{"compound": "ScGaAl6N8", "space_group": "F-43m, no. 216", "method": "HSE06", "remark": "doubtful: it includes the strain energy of another functional's geometry", "formation energy referenced to the P-43m phases of GaAl3N4 and ScAl3N4 [meV/atom]": 7.133}